Simulation summary

A sheet of 2H-LaBr2 in P63/mmc (2 layers) was studied in PBE+D3(BJ), where its energy of cleavage equals 0.25 J m⁻². Within PBE+D3(BJ), a sheet of HfSeTe in P3m1 (2 layers) is found to have an energy of cleavage of 0.48 J m⁻². Within MACE-MPA-0+D3(BJ) (machine-learned potential), an atomically thin sheet of PbSnO$_2$ in P4/nmm (3L) is found to have an energy of cleavage of 0.48 J m⁻². An atomically thin sheet of ZrNBr (zirconium nitride bromide) in Pmmn (2L) was studied in MACE-MPA-0+D3(BJ) (machine-learned potential), where its energy of cleavage equals 0.22 J m⁻². An atomically thin sheet of Si$_2$CO$_2$ in I$\bar{4}$m2 (1L nanosheet) was studied in revPBE+D3(BJ), where its energy of cleavage equals 0.51 J m⁻². Within PBE+D3(BJ), an atomically thin sheet of ordered W$_{0.5}$Mo$_{0.5}$Te$_2$ in Pmn2$_1$ (4L) is found to have an energy of cleavage of 0.60 J m⁻². Within LDA, an atomically thin sheet of CdSiSeTe$_2$ in R3m (1L nanosheet) is found to have an energy of cleavage of 0.20 J m⁻². An atomically thin sheet of 1T-titanium diselenide in P$\bar{3}$m1 (2L) was studied in r2SCAN+D3(BJ), where its energy of cleavage equals 0.43 J m⁻². Within rev-vdW-DF2, an atomically thin sheet of r-boron nitride (4L) is found to have an energy of cleavage of 0.41 J m⁻². Within LDA, an atomically thin sheet of InS (indium monosulfide) in P$\bar{6}$m2 (1L nanosheet) is found to have an energy of cleavage of 0.19 J m⁻². An atomically thin sheet of SnPtSe$_4$ in C2/m (2L) was studied in PBE+D3(BJ), where its energy of cleavage equals 0.44 J m⁻². An atomically thin sheet of NbSSe in P$\bar{3}$m1 (2L) was studied in PBE+D3(BJ), where its energy of cleavage equals 0.55 J m⁻². Within LDA, an atomically thin sheet of SnBiSbTe$_4$ in R3m (2L) is found to have an energy of cleavage of 0.36 J m⁻². An atomically thin sheet of ordered Sb$_2$S$_{1.5}$Se$_{1.5}$ in P2/m (3L) was studied in PET-MAD-S 1.6+D3(BJ) (machine-learned potential), where its energy of cleavage equals 0.33 J m⁻². Within rev-vdW-DF2, a sheet of MgGeSi2O6 in R3 (2 layers) is found to have an energy of cleavage of 0.40 J m⁻². Within LDA, a sheet of Hg2GeO4 in Fddd (1 layer) (remark: doubtful: it relaxed to a cell whose proportions differ from the given one's by over 8%) is found to have an energy of cleavage of 1.08 J m⁻².